First-principles data

SrPdTe (space group P6₃/mmc), neutral Pd-on-Te antisite defect, 24-atom supercell, referenced to the pure elements by HSE06 (remark: doubtful: it includes the strain energy of another functional's geometry) → energy of formation 2.77 eV
PtCu3Al (space group R3m), neutral Pt-on-Al antisite, 35-atom cell, from the pure elements by GGA-PBEsol (remark: doubtful) → energy of formation -1.54 eV
ScHfZr6 (space group Amm2), neutral Sc interstitial, 32-atom cell, from the pure elements by SCAN+rVV10 (remark: doubtful: it includes the strain energy of another functional's geometry) → energy of formation 2.76 eV
Ti8C3N2 (space group C2/m), neutral Ti vacancy (next to 2 C and 1 N), 26-atom cell, from the pure elements by GGA-PBEsol → energy of formation 4.27 eV